Calculated properties

Q: What does PBEsol+U give for AgO4PZn (I-4) (remark: without LO-TO splitting)?
A: The highest-frequency Γ mode without LO–TO splitting is 995 cm-1.

Task: estimate the PBEsol result for Ca2Cl3I3In2 (Cm).
Answer: average ε∞ 4.647 and long-wavelength index of refraction (isotropic average) 2.156

Q: What does PBEsol give for AgAlO4Si (I-4)?
A: The CBM effective mass is 0.43 m₀.

Q: What does r2SCAN give for As2CuReV2 (Imma)?
A: The mean Re–neighbor distance (9 nearest neighbors) is 2.625 Å.